Simulation summary

Q: What does HSE06 hybrid DFT give for N on O's site near the interface of SiO2 on Si(001) (0.3 Å into the Si from interface 2, at a site bonded to 2 Si) (remark: one site in one model; this method missed its lab check)?
A: The 0/-1 CTL with respect to the VBM of Si is 0.34 eV, the depth of the (0/-1) transition level below the Si conduction band edge is 0.79 eV, the ε(0/-1) − E_VBM, a-SiO2 is 4.20 eV and the trap depth below the conduction band of amorphous SiO2, 0/-1 transition is 3.27 eV.

Q: What does HSE06 hybrid DFT give for interstitial H near the Si3N4/Si(111) interface (5.8 Å into the Si from interface 1, bonded to 2 Si at charge +1, bonded to 1 Si at charge -1) (remark: one site in one model; a metastable level; this method missed its lab check)?
A: The +1/0 CTL with respect to the VBM of Si is 0.91 eV, the depth of the (+1/0) transition level below the Si conduction band edge is 0.22 eV, the ε(+1/0) − E_VBM, a-Si3N4 is 2.36 eV, the trap depth below the conduction band of amorphous Si3N4, +1/0 transition is 2.09 eV, the 0/-1 CTL with respect to the VBM of Si is 0.77 eV and the depth of the (0/-1) transition level below the Si conduction band edge is 0.36 eV.